Relaxed structures from a DFT study of Ni on In's site at the P core of the 30° Shockley partial in InP (F-43m)

They can include metastable forms and reference structures, such as a clean host or a free molecule. Learned potentials proposed many of the starting structures, and made any amorphous part.

The defect in the dipole's cell (In287NiP288, charge -2, net moment 1 μB), relaxed in r2SCAN:
576
Lattice="22.3452 -20.4671 0.9988 21.172 20.4671 -0.9253 0 0 16.707" pbc="T T T"
P 13.004 9.78 -0.405
In 27.544 7.223 -0.254
P 27.514 9.779 -0.254
In 15.43 10.621 -0.273
In 29.909 10.656 -0.337
P 17.882 6.375 -0.227
P 25.138 6.374 -0.195
In 20.296 7.218 -0.191
P 20.282 9.777 -0.206
In 22.695 10.628 -0.2
P 15.469 13.187 -0.248
P 22.706 13.185 -0.16
In 17.893 14.038 -0.169
In 25.115 14.042 -0.192
In 25.206 3.818 -0.135
P 17.973 16.598 -0.075
P 25.15 16.594 -0.108
In 20.399 17.469 -0.052
In 15.733 0.391 0.047
In 22.919 0.412 0.023
In 27.992 -2.979 0.234
In 13.544 -2.922 0.302
P 30.529 -7.226 0.39
P 32.976 -3.74 0.368
P 13.381 -0.395 0.364
In 11.18 -6.529 0.495
In 32.95 -6.322 0.483
P 11.247 -4.027 0.515
P 8.744 -7.274 0.625
In 6.375 -2.996 0.747
In 35.419 -2.928 0.85
P 6.452 -0.444 0.905
In 4.119 0.463 1.012
P 42.972 -0.439 1.105
In 40.578 0.424 1.17
P 4.422 3.004 1.249
P 35.622 -0.394 1.282
In 6.888 3.816 1.315
P 6.931 6.384 1.424
In 35.926 3.888 1.52
P 35.968 6.438 1.56
In 9.376 7.2 1.616
P 10.256 -0.492 1.675
P 11.856 2.626 1.744
P 33.52 3.127 1.69
In 31.143 7.292 1.704
P 31.13 9.835 1.733
In 11.796 10.669 1.662
In 14.174 3.725 1.839
P 14.215 6.321 1.76
P 28.759 6.387 1.828
In 16.63 7.19 1.849
P 16.644 9.762 1.823
In 26.316 10.641 1.841
In 28.82 3.827 1.888
P 21.518 6.375 1.903
In 23.928 7.225 1.893
P 23.908 9.783 1.884
In 19.062 10.619 1.881
P 19.094 13.182 1.921
P 26.326 13.197 1.878
In 21.509 14.042 1.938
P 31.262 -0.452 1.978
P 19.168 2.972 1.951
P 26.421 2.97 1.956
In 21.575 3.817 1.967
P 21.578 16.601 2.032
In 23.995 17.47 2.005
P 24.165 -0.441 2.108
Ni 12.248 0.406 2.133
In 19.302 0.42 2.134
In 26.564 0.415 2.07
P 16.913 -0.425 2.186
P 19.534 -17.483 2.3
In 21.944 -16.621 2.253
P 22.009 -14.061 2.337
In 24.429 -13.213 2.344
In 21.988 -6.39 2.339
P 21.92 -3.836 2.262
In 17.072 -2.97 2.299
In 24.332 -2.992 2.269
In 33.508 0.66 2.333
In 17.2 -13.189 2.399
P 24.446 -10.652 2.373
P 17.199 -10.636 2.427
In 19.607 -9.789 2.377
In 26.87 -9.81 2.418
P 19.578 -7.235 2.358
P 26.856 -7.248 2.385
In 14.744 -6.372 2.449
P 14.687 -3.831 2.407
P 29.23 -3.837 2.356
In 31.651 -2.951 2.393
In 29.278 -6.396 2.46
In 10.021 -2.957 2.475
P 31.727 -10.683 2.559
In 12.373 -9.805 2.57
P 12.355 -7.263 2.615
P 34.165 -7.218 2.599
In 7.557 -6.394 2.72
In 36.6 -6.401 2.827
P 7.617 -3.847 2.776
In 8.01 0.411 2.779
P 36.663 -3.84 2.92
In 39.112 -3.009 3.019
P 2.992 -0.438 3.106
P 39.375 -0.459 3.239
In 0.606 0.435 3.164
In 36.984 0.374 3.352
P 8.155 2.932 3.385
P 37.1 2.959 3.572
In 10.647 3.686 3.681
P 10.584 6.3 3.72
In 34.772 7.273 3.666
In 32.377 3.988 3.806
P 32.342 6.515 3.796
In 12.991 7.2 3.82
P 13.007 9.783 3.769
In 29.925 10.67 3.832
P 17.874 6.36 3.947
In 27.551 7.24 3.917
P 27.524 9.795 3.919
In 15.429 10.63 3.898
P 15.459 13.197 3.928
P 15.495 2.951 3.952
P 30.032 2.968 3.963
In 17.908 3.794 4.019
In 25.206 3.822 4.036
P 25.147 6.379 3.978
In 20.289 7.212 3.983
P 20.284 9.775 3.969
In 22.698 10.633 3.974
P 22.723 13.194 4.014
In 17.884 14.039 4.01
In 25.136 14.06 3.978
P 13.034 -0.386 4.114
In 30.117 0.388 4.105
P 22.805 2.97 4.061
P 17.952 16.599 4.114
P 25.215 16.621 4.062
In 20.375 17.464 4.127
P 27.726 -0.45 4.196
P 20.564 -0.437 4.203
In 15.497 0.388 4.188
In 22.955 0.416 4.187
P 23.139 -17.473 4.338
In 25.567 -16.617 4.343
In 20.702 -2.987 4.344
In 18.32 -16.628 4.397
P 25.635 -14.056 4.436
In 20.799 -13.208 4.431
P 23.205 -7.242 4.436
In 18.368 -6.385 4.45
P 18.306 -3.837 4.379
P 25.559 -3.846 4.377
In 27.978 -2.994 4.419
P 18.389 -14.065 4.474
In 28.067 -13.216 4.501
P 20.812 -10.648 4.463
P 28.094 -10.649 4.518
In 15.998 -9.789 4.527
In 23.227 -9.8 4.458
P 15.968 -7.242 4.516
In 25.625 -6.402 4.462
P 32.991 -3.728 4.543
In 13.465 -2.873 4.46
P 13.6 -10.653 4.624
In 30.524 -9.799 4.629
P 30.533 -7.222 4.568
In 11.116 -6.324 4.671
In 32.954 -6.314 4.658
P 11.064 -3.75 4.687
P 8.738 -7.248 4.798
In 6.466 -2.974 4.895
In 35.46 -2.97 5.021
P 6.782 -0.419 4.969
In 4.338 0.427 5.131
In 33.593 0.653 5.132
P 42.892 -0.442 5.292
In 40.503 0.427 5.373
P 4.458 2.984 5.416
P 35.841 -0.47 5.485
In 6.909 3.808 5.458
P 6.939 6.377 5.588
In 35.952 3.896 5.678
P 35.976 6.444 5.742
In 9.377 7.195 5.776
In 11.796 10.668 5.835
P 11.836 2.871 5.909
P 33.564 3.104 5.863
P 14.223 6.354 5.937
In 31.136 7.302 5.902
P 31.126 9.843 5.913
In 14.252 3.777 6.015
In 28.808 3.832 6.03
P 28.753 6.392 6
In 16.645 7.206 6.02
P 16.648 9.773 5.995
In 26.309 10.625 6.016
P 19.172 2.971 6.119
P 26.411 2.97 6.129
In 21.58 3.813 6.14
P 21.518 6.371 6.075
In 23.928 7.218 6.065
P 23.901 9.775 6.059
In 19.068 10.623 6.054
P 19.1 13.184 6.091
P 26.303 13.178 6.06
In 21.515 14.045 6.107
P 16.912 -0.432 6.237
P 31.467 -0.381 6.18
P 21.587 16.604 6.194
In 24.002 17.483 6.156
P 24.139 -0.445 6.299
In 19.308 0.416 6.251
In 26.528 0.415 6.27
In 21.93 -16.617 6.431
P 21.918 -3.838 6.447
In 17.076 -2.975 6.45
In 12.152 0.343 6.433
P 19.517 -17.48 6.477
P 22.003 -14.058 6.514
In 24.421 -13.202 6.52
P 24.447 -10.642 6.549
P 19.577 -7.236 6.542
In 21.987 -6.392 6.521
P 14.689 -3.842 6.514
P 29.257 -3.814 6.53
In 24.328 -2.995 6.451
In 17.207 -13.186 6.576
P 17.201 -10.633 6.612
In 19.609 -9.789 6.557
In 26.872 -9.8 6.597
P 26.865 -7.236 6.562
In 14.749 -6.388 6.599
In 29.29 -6.378 6.636
In 31.681 -2.906 6.569
P 31.729 -10.687 6.736
In 12.373 -9.813 6.703
P 12.356 -7.27 6.697
P 34.163 -7.219 6.776
In 7.533 -6.437 6.905
In 9.94 -3.083 6.912
In 36.597 -6.405 7.016
P 7.536 -3.896 6.997
P 36.651 -3.845 7.128
In 39.092 -2.995 7.208
P 3.024 -0.422 7.184
In 7.707 0.43 7.223
In 0.628 0.435 7.278
P 39.316 -0.442 7.463
In 36.924 0.453 7.606
P 8.099 2.958 7.584
P 9.963 -0.618 7.74
P 37.101 3.009 7.762
In 34.759 7.286 7.842
In 10.581 3.721 7.927
P 10.575 6.313 7.904
P 13.005 9.786 7.946
In 32.362 3.904 7.954
P 32.35 6.458 7.962
In 12.994 7.206 8.003
In 29.908 10.65 8.013
P 15.544 2.968 8.135
P 29.995 3.002 8.129
P 17.888 6.383 8.123
In 27.543 7.22 8.098
P 20.283 9.78 8.146
P 27.512 9.776 8.098
In 15.433 10.625 8.076
P 15.47 13.191 8.104
In 30.172 0.453 8.211
P 22.801 2.966 8.241
In 17.949 3.826 8.193
In 25.206 3.816 8.216
P 25.137 6.373 8.157
In 20.303 7.221 8.16
In 22.696 10.628 8.151
P 22.703 13.185 8.193
In 17.894 14.041 8.182
In 25.111 14.04 8.157
P 25.139 16.594 8.242
P 27.777 -0.434 8.343
P 17.973 16.6 8.278
In 20.399 17.47 8.299
P 20.511 -0.431 8.379
In 15.839 0.425 8.371
In 22.916 0.411 8.37
P 23.145 -17.475 8.504
In 25.573 -16.618 8.5
In 20.686 -2.982 8.52
P 13.502 -0.481 8.47
In 18.333 -16.618 8.583
P 25.636 -14.058 8.602
In 20.802 -13.205 8.611
P 20.818 -10.646 8.641
In 23.232 -9.797 8.637
P 23.213 -7.239 8.612
In 18.354 -6.383 8.626
In 25.631 -6.395 8.638
P 18.283 -3.829 8.553
P 25.572 -3.837 8.552
In 13.555 -3.026 8.641
In 27.992 -2.979 8.588
P 18.393 -14.058 8.654
In 28.07 -13.226 8.668
P 28.093 -10.657 8.693
In 15.982 -9.785 8.704
P 15.947 -7.232 8.695
P 30.529 -7.227 8.746
P 32.977 -3.74 8.722
P 13.572 -10.626 8.801
In 30.522 -9.804 8.804
In 11.18 -6.555 8.839
In 32.951 -6.322 8.836
P 11.229 -4.046 8.851
P 8.739 -7.279 8.975
In 6.361 -3 9.092
In 35.42 -2.928 9.203
P 6.407 -0.439 9.229
In 4.076 0.467 9.35
P 42.973 -0.438 9.455
In 40.578 0.423 9.523
P 35.623 -0.395 9.636
P 4.416 3.004 9.602
In 6.878 3.825 9.662
P 6.926 6.387 9.777
In 35.926 3.888 9.873
P 35.968 6.439 9.914
P 9.982 -0.638 9.987
P 33.52 3.127 10.044
In 9.369 7.195 9.97
In 11.796 10.668 10.017
P 11.888 2.92 10.079
P 14.239 6.378 10.114
In 31.143 7.29 10.057
P 31.129 9.834 10.086
In 14.298 3.813 10.195
In 28.819 3.826 10.241
P 28.758 6.387 10.181
In 16.661 7.221 10.203
In 23.929 7.222 10.246
P 16.652 9.783 10.177
P 23.903 9.779 10.237
In 19.072 10.629 10.234
In 26.311 10.63 10.194
P 26.309 13.184 10.232
P 31.263 -0.452 10.331
P 19.174 2.974 10.305
P 26.419 2.97 10.31
In 21.583 3.818 10.32
P 21.519 6.375 10.256
P 19.095 13.19 10.274
In 21.511 14.045 10.291
In 26.56 0.415 10.423
P 21.575 16.603 10.386
In 23.99 17.471 10.358
P 16.936 -0.426 10.531
P 24.159 -0.44 10.46
In 12.256 0.406 10.492
In 19.331 0.422 10.483
In 21.942 -16.62 10.605
P 21.92 -3.834 10.614
In 24.332 -2.991 10.622
P 19.533 -17.483 10.653
P 22.008 -14.061 10.691
In 24.427 -13.212 10.697
P 24.445 -10.651 10.727
In 19.607 -9.79 10.73
P 19.578 -7.236 10.71
P 26.855 -7.247 10.739
In 21.988 -6.389 10.692
P 29.23 -3.837 10.71
In 17.093 -2.977 10.65
In 31.651 -2.951 10.747
In 33.509 0.66 10.686
In 17.199 -13.189 10.752
P 17.198 -10.636 10.781
In 26.869 -9.809 10.772
In 14.751 -6.397 10.803
In 29.278 -6.396 10.815
P 14.703 -3.847 10.762
In 9.976 -3.096 10.84
P 31.728 -10.689 10.915
In 12.374 -9.811 10.923
P 12.354 -7.265 10.967
P 34.165 -7.219 10.953
In 7.539 -6.428 11.074
P 7.567 -3.881 11.133
In 36.6 -6.401 11.181
In 7.843 0.426 11.165
P 36.663 -3.84 11.274
In 39.113 -3.009 11.373
P 2.987 -0.436 11.462
In 0.6 0.434 11.52
P 39.378 -0.459 11.594
In 36.985 0.374 11.706
P 8.144 2.93 11.738
P 37.1 2.959 11.926
In 34.772 7.274 12.02
In 10.613 3.709 12.13
P 10.584 6.303 12.084
P 32.342 6.516 12.15
P 13.005 9.783 12.125
In 32.376 3.988 12.16
In 13 7.203 12.19
In 29.926 10.665 12.187
P 15.517 2.967 12.325
P 30.031 2.969 12.317
P 17.881 6.371 12.304
P 25.146 6.379 12.333
In 20.298 7.218 12.34
In 27.551 7.239 12.272
P 20.286 9.779 12.324
P 27.524 9.794 12.274
In 15.429 10.632 12.256
In 22.699 10.633 12.33
P 15.458 13.199 12.283
In 25.132 14.056 12.336
P 22.805 2.97 12.418
In 17.937 3.809 12.381
In 25.206 3.821 12.391
P 22.72 13.193 12.369
In 17.884 14.04 12.366
P 25.203 16.616 12.418
P 27.724 -0.45 12.549
In 22.955 0.417 12.543
In 30.116 0.388 12.458
P 17.952 16.599 12.469
In 20.376 17.465 12.484
P 20.562 -0.435 12.567
In 15.644 0.416 12.589
P 23.136 -17.473 12.692
In 25.562 -16.615 12.698
P 18.312 -3.839 12.733
P 25.558 -3.845 12.731
In 20.709 -2.986 12.699
P 13.214 -0.427 12.734
In 18.32 -16.628 12.751
P 18.389 -14.065 12.828
P 25.633 -14.055 12.79
In 20.798 -13.208 12.785
P 20.811 -10.648 12.817
In 23.226 -9.8 12.811
P 23.204 -7.242 12.789
In 18.37 -6.39 12.803
In 25.624 -6.401 12.816
In 13.479 -2.971 12.834
In 27.977 -2.993 12.772
In 28.063 -13.215 12.86
P 28.093 -10.649 12.872
In 15.999 -9.791 12.882
P 15.969 -7.243 12.878
P 30.534 -7.224 12.922
P 32.991 -3.729 12.896
P 13.599 -10.652 12.979
In 30.524 -9.803 12.986
In 11.118 -6.34 13.033
In 32.954 -6.316 13.013
P 11.059 -3.758 13.056
P 8.737 -7.253 13.153
In 6.453 -2.992 13.268
In 35.46 -2.971 13.375
P 6.757 -0.435 13.365
In 4.317 0.426 13.5
In 33.593 0.653 13.485
P 42.896 -0.442 13.653
In 40.505 0.427 13.729
P 35.842 -0.471 13.838
P 4.454 2.983 13.768
In 6.904 3.805 13.834
P 6.938 6.375 13.941
In 35.952 3.896 14.032
P 35.976 6.445 14.096
P 33.564 3.104 14.216
In 9.377 7.186 14.155
In 11.795 10.666 14.195
P 11.834 2.875 14.305
P 14.223 6.352 14.301
In 31.136 7.303 14.257
P 31.127 9.844 14.269
In 14.255 3.776 14.398
In 28.808 3.833 14.384
P 21.519 6.373 14.433
P 28.754 6.392 14.355
In 16.644 7.206 14.381
In 23.929 7.219 14.421
P 16.648 9.773 14.351
P 23.902 9.776 14.414
In 19.068 10.623 14.41
In 26.31 10.626 14.372
P 19.099 13.184 14.447
P 26.306 13.178 14.415
P 31.466 -0.381 14.533
P 19.173 2.972 14.485
P 26.412 2.971 14.484
In 21.582 3.815 14.499
In 21.515 14.045 14.464
In 24.003 17.481 14.519
In 19.322 0.419 14.631
In 26.528 0.416 14.625
P 21.587 16.604 14.55
P 16.93 -0.436 14.652
P 24.138 -0.444 14.655
P 19.516 -17.48 14.83
In 21.929 -16.617 14.786
P 21.918 -3.837 14.804
In 17.082 -2.984 14.806
In 24.328 -2.995 14.805
P 22.003 -14.058 14.868
In 17.207 -13.186 14.93
In 24.421 -13.202 14.876
P 24.446 -10.642 14.903
In 19.609 -9.789 14.912
P 19.576 -7.235 14.898
P 26.865 -7.236 14.915
In 21.987 -6.391 14.875
P 14.695 -3.84 14.902
P 29.257 -3.814 14.882
In 31.68 -2.907 14.922
P 17.201 -10.634 14.967
In 26.872 -9.8 14.952
In 14.751 -6.386 14.966
In 29.29 -6.378 14.989
In 12.152 0.39 14.992
P 31.73 -10.695 15.091
In 12.373 -9.81 15.06
P 12.357 -7.267 15.061
P 34.162 -7.221 15.13
In 7.537 -6.438 15.264
In 9.947 -3.063 15.302
In 36.597 -6.406 15.372
P 7.546 -3.898 15.355
P 36.651 -3.846 15.482
In 39.092 -2.996 15.563
P 3.032 -0.425 15.56
In 0.635 0.433 15.64
In 7.724 0.445 15.606
P 39.316 -0.442 15.818
P 8.117 2.969 15.939
In 36.924 0.453 15.96
P 9.966 -0.607 16.126
P 37.101 3.008 16.116
In 34.759 7.287 16.196
In 32.362 3.905 16.307
P 10.575 6.291 16.267
P 32.351 6.458 16.316
In 10.623 3.682 16.406
In 12.984 7.197 16.373
P 15.525 2.952 16.504
P 29.995 3.002 16.482
In 30.172 0.453 16.563
P 22.802 2.967 16.598
In 17.923 3.814 16.555
P 27.778 -0.434 16.696
P 20.517 -0.431 16.75
P 23.146 -17.475 16.857
In 18.333 -16.618 16.937
In 25.574 -16.62 16.858
P 18.282 -3.828 16.914
P 25.572 -3.837 16.906
In 20.684 -2.983 16.877
P 18.394 -14.058 17.008
P 25.637 -14.059 16.955
In 20.802 -13.205 16.965
In 28.072 -13.23 17.028
P 28.094 -10.659 17.046
P 20.818 -10.646 16.995
In 23.232 -9.797 16.991
P 23.213 -7.24 16.966
In 18.353 -6.38 16.983
In 25.631 -6.395 16.992
In 15.981 -9.783 17.06
P 15.948 -7.232 17.057
P 13.572 -10.626 17.156
In 30.521 -9.804 17.157
